Q: What does PBEsol give for Sr2Ca2Sb2Te (space group I4/mmm, #139)?
A: The hole mass (harmonic mean over directions) is 0.206 m_e.

Q: What does GLLB-SC give for Zn3S2Se (space group P-4m2)?
A: The hole mass (harmonic mean over directions) is 0.435 m_e.

Q: What does PBEsol give for Be2CuAlTe4 (space group I-42m)?
A: The hole mass (harmonic mean over directions) is 0.286 m_e, the shear modulus (Hill average) is 31.73 GPa, the Young's modulus (Hill average) is 80.69 GPa, the elastic constant C11 is 86.82 GPa and the elastic constant C12 is 43.26 GPa.

Task: estimate the r²SCAN+D4 result for C8H8N18O8 (space group P-1, #2) ((001) in-plane biaxial strain of +1%).
Answer: hole mass (harmonic mean over directions) 5.159 m_e

Task: estimate the r2SCAN result for LaFCl2 (space group R3m, #160).
Answer: hole mass (harmonic mean over directions) 1.317 m_e

Task: estimate the PBEsol result for Mg3Pb3Se5Te (space group P3m1).
Answer: hole mass (harmonic mean over directions) 0.855 m_e

Q: What does r2SCAN give for Zr3TiO8 (space group P-43m) (+2.4% biaxial strain in the (001) plane, other dimensions held) (remark: doubtful)?
A: The hole mass (harmonic mean over directions) is 2.944 m_e.

Task: estimate the PBEsol+D3(BJ) result for ordered CdS0.5Se0.25Te0.25 (space group P-4m2, #115).
Answer: hole mass (harmonic mean over directions) 0.153 m_e

Task: estimate the r²SCAN+D3(BJ) result for C12H14N4O6Zn (space group P-1) (at 1 GPa) (remark: doubtful).
Answer: hole mass (harmonic mean over directions) 2.540 m_e

Task: estimate the r2SCAN result for RbMg4Bi3 (space group P4/mmm, #123).
Answer: hole mass (harmonic mean over directions) 0.464 m_e

Q: What does PBEsol give for KBaAs (space group P-62m)?
A: The hole mass (harmonic mean over directions) is 0.233 m_e, the shear modulus (Hill average) is 14.29 GPa, the Young's modulus (Hill average) is 36.49 GPa, the elastic constant C11 is 44.53 GPa and the elastic constant C12 is 20.89 GPa.

Task: estimate the LDA result for CuAlC4N4 (space group P-43m, #215) (remark: doubtful).
Answer: hole mass (harmonic mean over directions) 5.573 m_e

Task: estimate the MS-PBEl result for SnPb5S2Se4 (space group C2/m, #12) (remark: doubtful: the gap is so narrow that the bands may be inverted).
Answer: hole mass (harmonic mean over directions) 0.109 m_e

Q: What does PBEsol give for SrNiO3 (space group P6_3mc, #186) ((11-20) in-plane biaxial strain of -2.25%) (remark: doubtful)?
A: The hole mass (harmonic mean over directions) is 3.637 m_e.

Q: What does PBEsol give for RbCdCl2Br (space group P4/mmm, #123) (uniaxial strain ε = -1% along [001])?
A: The hole mass (harmonic mean over directions) is 0.483 m_e, the energy relative to the unstrained cell is 0.610 meV/atom and the uniaxial stress, positive in tension is -0.552 GPa.

Q: What does r²SCAN+D3(BJ) give for ZnAs2F12 (space group P-1, #2) (under 1.5 GPa pressure) (remark: doubtful)?
A: The hole mass (harmonic mean over directions) is 4.103 m_e.

Task: estimate the rev-vdW-DF2 result for InSeBr (space group P2_1/m, #11).
Answer: hole mass (harmonic mean over directions) 1.089 m_e, shear modulus (Hill average) 8.89 GPa, Young's modulus (Hill average) 23.60 GPa, energy relative to the P63mc structure 6.03 meV/atom and Poisson's ratio (Hill average) 0.328

Q: What does r2SCAN give for GaAl5P5As (space group P3m1, #156) ((0001) in-plane biaxial strain of -3.6%)?
A: The hole mass (harmonic mean over directions) is 0.388 m_e, the energy relative to the unstrained cell is 35.84 meV/atom and the mean in-plane stress, positive in tension is -7.984 GPa.

Q: What does r²SCAN+D3(BJ) give for C6H6Se6 (space group P2_1/c, #14)?
A: The hole mass (harmonic mean over directions) is 1.563 m_e.

Task: estimate the PBEsol result for rosiaite-type PbSb2O6 (uniaxial strain ε = +0.75% along [1-100]).
Answer: hole mass (harmonic mean over directions) 0.675 m_e, energy relative to the unstrained cell 0.357 meV/atom and uniaxial stress, positive in tension 1.121 GPa

Q: What does r²SCAN+D3(BJ) give for LuSbO4 (space group I4_1/a, #88) (remark: doubtful)?
A: The hole mass (harmonic mean over directions) is 2.739 m_e.

Q: What does LDA give for LiS (space group P6_3/mmc, #194) (+4.5% (0001) biaxial strain, out-of-plane dimension fixed) (remark: doubtful)?
A: The hole mass (harmonic mean over directions) is 0.880 m_e.

Task: estimate the PBEsol result for Lu2OS2 (space group P2_1/c, #14) (under 2.5 GPa pressure).
Answer: hole mass (harmonic mean over directions) 0.657 m_e

Task: estimate the r²SCAN+rVV10 result for ordered SnS1.5Se0.5 (space group P3m1, #156) (+3% (0001) biaxial strain, out-of-plane dimension fixed) (remark: doubtful).
Answer: hole mass (harmonic mean over directions) 0.557 m_e

Task: estimate the rev-vdW-DF2 result for CdSnSi2O6 (space group R-3, #148).
Answer: hole mass (harmonic mean over directions) 0.755 m_e

Q: What does PBEsol give for InGa4Al2As7 (space group R3m, #160) (remark: doubtful: the gap is so narrow that the bands may be inverted)?
A: The hole mass (harmonic mean over directions) is 0.114 m_e.

Q: What does mBEEF give for C16H24B2P2 (space group P-1) (at 0.5 GPa) (remark: doubtful)?
A: The hole mass (harmonic mean over directions) is 2.165 m_e.

Task: estimate the LAK result for Y3InS6 (space group Cmc2_1, #36) (uniaxial strain ε = -0.75% along [100]) (remark: doubtful).
Answer: hole mass (harmonic mean over directions) 0.700 m_e

Task: estimate the PBEsol result for In2GeS5 (space group P1, #1).
Answer: hole mass (harmonic mean over directions) 0.622 m_e

Task: estimate the AM05 result for B1 CsF.
Answer: hole mass (harmonic mean over directions) 1.984 m_e

Task: estimate the WC result for ordered RbTa0.5Nb0.5O3 (space group Imm2, #44) (sheared by +3.38% between the [010] and [100] axes) (remark: doubtful).
Answer: hole mass (harmonic mean over directions) 1.611 m_e

Q: What does LDA give for C5H5FBrN (space group P2_1/m, #11) (under 3 GPa pressure)?
A: The hole mass (harmonic mean over directions) is 1.920 m_e.